transition-state theory on r2SCAN+rVV10 predicts that tricarbonyl(2,3-dimethylbutadiene)ruthenium adsorbed on a full inhibitor layer of butylphosphonic acid (bound by BuPO3H2 + OH* → PC4H10O3* + H2O; 3.4 per nm²), less one molecule per cell, on amorphous SiO2 surface bearing 4.1 OH groups per nm² (1.45 nm² surface unit cell, gas-phase pressure of 10 Pa) (remark: not checked against measurements; one patch of a glass that a learned potential made; the slab has a lower form; with estimated vibrations) has a log10 of the equilibrium fractional coverage by the intact molecule, ignoring reactions (250 °C) of -7.5.

harmonic transition-state theory on RPBE//rev-vdW-DF2 predicts that the reaction SiH2Cl* → SiH2* + Cl* on Si/Ti-terminated C54-TiSi2(131) (axes a < b < c) has a log10 of the forward rate constant in s⁻¹ (200 °C) of 10.2, a log10 of the forward rate constant in s⁻¹ (300 °C) of 10.7, a log10 of the forward rate constant in s⁻¹ (400 °C) of 11.0 and a log10 of the backward rate constant in s⁻¹ (300 °C, per site at unit coverages) of 2.8.

PBE0-D3(BJ)//ωB97X-D3(BJ) gives dissociative electron attachment to gas-phase BCl2(PH3) yielding Cl⁻ and BCl(PH3) (remark: not checked against measurements; a ground state's spin is unsure; a ligand is only loosely held, with no true bond) a thermochemical threshold energy at 0 K of 1.17 eV.

CCSD(T)//ωB97X-D3(BJ) gives the I-loss channel forming GeH2⁻ in DEA to gaseous GeH2I (remark: not checked against measurements) a thermochemical threshold energy at 0 K of 0.69 eV.

r2SCAN meta-GGA gives Li_i in zinc(II) oxide (q = +1) an on-site force constant of Li (softest direction) of 4.2 eV/Å², an on-site force constant of Li (intermediate direction) of 6.6 eV/Å² and an on-site force constant of Li (stiffest direction) of 6.6 eV/Å².

LC-ωPBE-D3(BJ)/SMD//B3LYP-D4 gives the aqueous cleavage of the Ge-Si bond of GeH2(SiH3)-SiH3 (a cluster model of SiGe) by NH2O⁻ (3 further explicit waters, etchant at 1 mol/L, direct path with no adduct) (remark: this method missed its lab check; the change with temperature is unreliable; ωB97M-V's barriers for Ge and SiGe are far above those from measured etch rates) a log10 of the Eyring rate per bond in s⁻¹ (80 °C, 1 mol/L of etchant) of -9.3.

r2SCAN meta-GGA predicts that hcp Ru Σ7 (21-30)[0001] symmetrical tilt grain boundary with Ta impurity (solute at its minimum-energy site, area per solute 0.61 nm²) has a shortest Ta-Ru distance from the solute of 2.68 Å, a Bader charge of the Ta solute of 1.40 e, a Hirshfeld magnetic moment of the Ta solute of 0.00 μB and a Voronoi volume of the Ta solute of 17.0 Å³.

r2SCAN-D4/SMD//B3LYP-D4 gives Si–N bond cleavage in the silicon nitride cluster model Si(NH2)3-N(SiH3)2 by HF with H3PO4 in aqueous solution (explicit solvation by 3 extra waters, 1 molar etchant in preassociated form, associative channel) (remark: this method missed its lab check; probably overstates the barrier, as another protonated group would leave first; ωB97M-V's Si-N barriers are far below those from measured etch rates) a Gibbs energy barrier at 25 °C (largest rise from the reactants or any minimum reached first, even off the path) of 122.0 kJ/mol and a log10 of the Eyring rate per bond in s⁻¹ (25 °C, 1 mol/L of preassociated etchant) of -8.6.

r2SCAN+rVV10 predicts that bismuth adatom on free-standing single-layer 1T-PtS2 (remark: depends on the cell's size; such values missed their lab check) has a transition level above valence band (+1/0) of 0.79 eV, a transition level below conduction band (+1/0) of 1.28 eV and a transition level relative to the vacuum level (+1/0) of -5.89 eV.

HSE06 on r2SCAN geometries predicts that a Zn atom (bonded to 5 O; 3.62 Å from the defect) at interstitial H (charge +1; as a hydroxyl; nearest metals Ga at 2.5 Å, Zn at 2.6 Å, In at 2.8 Å, In at 2.8 Å and In at 3.0 Å) in a-InGaZnO (In:Ga:Zn = 2:2:1) (remark: such values missed their lab check; a learned potential made the glass) has a quadrupole coupling C_Q of ⁶⁷Zn of 18.1 MHz.

When TiN (Fm-3m) is measured, the work function is 4.5 eV. DFT (PBEsol) predicts that the (5 5 3) surface of cubic titanium mononitride [Fm-3m, No. 225] (unreconstructed stepped surface with N-terminated (111) terraces, edge termination ranked second in stability by PBEsol at midpoint chemical potentials, minimum coordination number 2 (on N), N-enriched by 0.33 atoms per period vs. bulk and terraces) (remark: not checked against measurements) has a work function of 7.2 eV.

HSE06 on r2SCAN geometries gives an O atom (bonded to 2 Ga and 1 Zn; 2.60 Å from the defect) at interstitial H (charge -1; as H on metal; nearest metals Zn at 1.7 Å, In at 1.9 Å, Zn at 2.6 Å, Ga at 2.8 Å and Ga at 3.0 Å) in amorphous InGaZnO4 generated with a cooling rate of 270 K/ps (remark: such values missed their lab check; a learned potential made the glass; usually not the lowest form at this charge) a quadrupole coupling C_Q of ¹⁷O of 5.86 MHz.

r2SCAN+rVV10 predicts that a substrate-free Hf0.5Zr0.5O2 film 2 cation layers thick, cut parallel to the (110) plane of the tetragonal P42/nmc crystal ((a, b, c) = (3.6, 3.6, 5.2) Å for indexing, Hf/Zr/Hf/Zr plane sequence, bare slab, symmetry-restricted) (remark: not checked against measurements) has an energy of the crystal that it was cut from relative to the bulk monoclinic (P21/c) phase of 94.9 meV per cation.

LC-ωPBE-D3(BJ)/SMD//B3LYP-D4 with no outer waters gives the aqueous conversion of [Ru(C2H6O2)(H2O)4]³⁺ (octahedral, doublet, ligand bound by 2 alcohol OH, protonated at coordinated alcohol O ×2) to [Ru(C2H6O2)(H2O)5]³⁺ (octahedral, doublet, ligand bound by 1 alcohol OH, protonated at alcohol O and coordinated alcohol O) (balanced by liquid water; ligand, in any protonation state: ethylene glycol) (remark: not checked against measurements) a standard Gibbs energy change at 25 °C of 2.4 kJ/mol.

scalar-relativistic CCSD(T) predicts that the Br + Nb system (two neutral atoms in free space) (spin-polarized (unrestricted), lowest state found) (remark: less sure, as one determinant describes the pair poorly; unlike r2SCAN's) has a net number of unpaired spins (1.8 Å apart) of 2.

r2SCAN+rVV10 on rescaled rev-vdW-DF2 geometries gives a single O-for-Ni substitution 4.2 Å under the mixed Al–Ni termination of NiAl(110) (O does not stay on-site when relaxed) (remark: the same calculation in rev-vdW-DF2 missed its lab check on pure metals) a substitution energy (O taken from gaseous H2O minus H2, Ni returned to ferromagnetic solid Ni) of 1.25 eV.